PbGeO4 (Pnc2) was studied in TM, where its ΔE_mix vs. Pbcn PbO2 and Pbcn GeO2 equals 69.27 meV per atom.